Simulation summary

r2SCAN+D3(BJ)-ATM predicts that MoReS3Te (space group P3m1) has a volume of 19.4 Å³/atom.

PET-OMAD-S (machine-learned potential) gives ordered Hg0.6Zn0.4Se0.2Te0.8 (space group R3m) a volume of 30.8 Å³/atom.